{"compound": "Sc₂SnTe", "space_group": "P6₃/mmc", "method": "r2SCAN+rVV10", "energy of formation [eV per atom]": -1.05}